Computed values

1. YGaP₂ (yttrium gallium phosphide) (P3m1, #156): DFT-PBE lowest zone-centre optic mode frequency (negative when imaginary) 46.83 1/cm
2. ZrSn₃S₈ (zirconium tin sulfide) (R3̄m, #166): DFT-r2SCAN lowest zone-centre optic mode frequency (negative when imaginary) 25.61 1/cm
3. In₂GaAlSb₄ (indium gallium aluminum antimonide) (Pmm2, #25): DFT-PBE lowest zone-centre optic mode frequency (negative when imaginary) 43.34 1/cm
4. HgZnTe2 (R3m), +3.6% biaxial strain in the (11-20) plane: MACE-MPA-0 (machine-learned potential) lowest zone-centre optic mode frequency (negative when imaginary) 33.89 1/cm